Simulation summary

Q: What does r2SCAN give for Y2ScPt2In3 (Amm2)?
A: The elastic constant (C11) is 116 GPa, the elastic constant (C12) is 73.6 GPa, the elastic constant (C13) is 63.9 GPa, the elastic constant (C22) is 141 GPa, the elastic constant (C23) is 72.4 GPa and the elastic constant (C33) is 158 GPa.

Task: estimate the r2SCAN result for CaB₂O₄(II).
Answer: elastic constant (C11) 235 GPa, elastic constant (C12) 102 GPa, elastic constant (C13) 72.9 GPa, elastic constant (C22) 132 GPa, elastic constant (C23) 47.1 GPa and elastic constant (C33) 338 GPa